Computed values

When sulfur at a substitutional site complexed with magnesium at a substitutional site in diamond (carbon) (charge +1, spin 1/2, about C3v symmetry, nucleus: C with 4 C at 1.54 to 1.57 Å, 2.55 Å from the atom with the most spin, mean of 3 alike) is calculated with DD-PBE0 on HSE06 geometries, the carbon-13 contact hyperfine coupling is 10.9 MHz, the ¹³C anisotropic hyperfine parameter b (A∥ = a + 2b) is 0.67 MHz and the net spin within the atom's Voronoi cell is 0.007 electrons.